Task: estimate the optB88-vdW//rev-vdW-DF2 result for O-precovered Ru(0001) (12.6 O per nm²) with adsorbed CH2C(CH)CH2 (surface cell area 1.59 nm²) (remark: the same calculation in rev-vdW-DF2 missed its lab check on clean surfaces; the clean surface's cell may differ in width).
Answer: coverage-induced change in adsorption energy from the clean surface (positive if weaker) 1.64 eV